Calculated properties

Compound	System	Theory	Remark	Result
a Si dangling bond (backed by three Si) near the interface of HfO2 on Si(001)	0.7 Å into the Si from interface 2, the lower (001) face of Si against HfO2, total charge 0, reaction: Si-H → H in one of that atom's back bonds	r2SCAN + transition-state theory with a kT/h prefactor	one path at one site in one model; the same calculation in HSE06 missed its lab check	log10(k_forward [s⁻¹]), ZPE included, at 125 °C -2.3; log10(k_forward [s⁻¹]), ZPE included, at 400 °C 4.2
a regular As-As bond near the interface of Al2O3 on As-terminated In0.5Ga0.5As(001)	1.2 Å into the In0.5Ga0.5As from interface 1, the upper As-terminated (001) face of In0.5Ga0.5As against Al2O3, total charge 0, reaction: among the atoms of As-As + NH3, a step that breaks As-Al, O-Al and N-H and forms As-H	HISS + transition-state theory with a kT/h prefactor	one path at one site in one model; a more direct path may be much lower; the reactants have a lower arrangement; not checked against measurements	log10(k_forward [s⁻¹]), ZPE included, at 125 °C -0.8; log10(k_forward [s⁻¹]), ZPE included, at 400 °C 5.0
O₂Si-back-bonded Si dangling bond near the SiO2/Si(001) interface of model 2	0.9 Å into the amorphous SiO2 from interface 1, total charge 0, reaction: Si-Cl + H2O → Si-OH + HCl	r2SCAN+rVV10 + transition-state theory with a kT/h prefactor	one path at one site in one model; not checked against measurements	log10(k_forward [s⁻¹]), ZPE included, at 125 °C -4.5; log10(k_forward [s⁻¹]), ZPE included, at 400 °C 2.8; log10 of the reverse-reaction rate per second with zero-point vibrational energy correction, 125 °C -8.5; log10 of the reverse-reaction rate per second with zero-point vibrational energy correction, 400 °C 0.5
Si dangling bond back-bonded to three O atoms near the interface of SiO2 on Si0.75Ge0.25(110) strained to Si	4.3 Å into the amorphous SiO2 from interface 2, total charge 0, reaction: Si-F + H2O → Si-OH + HF	HSE06 + transition-state theory with a kT/h prefactor	one path at one site in one model; not checked against measurements	log10(k_forward [s⁻¹]), ZPE included, at 125 °C -1.5; log10(k_forward [s⁻¹]), ZPE included, at 400 °C 4.6; log10 of the reverse-reaction rate per second with zero-point vibrational energy correction, 125 °C 4.4; log10 of the reverse-reaction rate per second with zero-point vibrational energy correction, 400 °C 8.1
Al2=O• dangling bond near the a-Al2O3/1L WSe2 interface	1.3 Å into the amorphous Al2O3 from interface 1, total charge 0, reaction: O-H → bare O + H on a nearby anion	r2SCAN+rVV10 + transition-state theory with a kT/h prefactor	one path at one site in one model; may include a change elsewhere in the stack; not checked against measurements	log10(k_forward [s⁻¹]), ZPE included, at 125 °C 7.5; log10(k_forward [s⁻¹]), ZPE included, at 400 °C 10.0; log10 of the reverse-reaction rate per second with zero-point vibrational energy correction, 125 °C 8.6; log10 of the reverse-reaction rate per second with zero-point vibrational energy correction, 400 °C 10.6
oxygen vacancy (V_O) in the vicinity of the β-Ga2O3(-201)/amorphous SiO2 interface	6.1 Å into the β-Ga2O3 from interface 1, total charge +2, reaction: H in the O vacancy + H on a nearby anion → the vacancy + H2	HSE06 + transition-state theory with a kT/h prefactor	one path at one site in one model; not checked against measurements	log10(k_forward [s⁻¹]), ZPE included, at 125 °C 0.2; log10(k_forward [s⁻¹]), ZPE included, at 400 °C 5.7; log10 of the reverse-reaction rate per second with zero-point vibrational energy correction, 125 °C 7.7; log10 of the reverse-reaction rate per second with zero-point vibrational energy correction, 400 °C 10.0
Ga dangling bond back-bonded to three N atoms near the HfO2/GaN(0001) interface	0.7 Å into the GaN from interface 1, the Ga face, (0001), of GaN against HfO2, total charge 0, reaction: Ga-H + H′2 → Ga-H′ + HH′	r2SCAN + transition-state theory with a kT/h prefactor	one path at one site in one model; not checked against measurements	log10(k_forward [s⁻¹]), ZPE included, at 125 °C -5.6; log10(k_forward [s⁻¹]), ZPE included, at 400 °C 2.2; log10 of the reverse-reaction rate per second with zero-point vibrational energy correction, 125 °C -5.6; log10 of the reverse-reaction rate per second with zero-point vibrational energy correction, 400 °C 2.2
SiO2 on Si0.5Ge0.5(001) strained to Si	Si dangling bond (backed by two Si and one Ge, a centre of the Pb family) near the interface, 0.9 Å into the Si0.5Ge0.5 from interface 1, total charge 0, reaction: Si-Cl + H2O → Si-OH + HCl	r2SCAN + transition-state theory with a kT/h prefactor	one path at one site in one model; not checked against measurements	log10(k_forward [s⁻¹]), ZPE included, at 125 °C 4.8; log10(k_forward [s⁻¹]), ZPE included, at 400 °C 8.4; log10 of the reverse-reaction rate per second with zero-point vibrational energy correction, 125 °C 9.2; log10 of the reverse-reaction rate per second with zero-point vibrational energy correction, 400 °C 11.0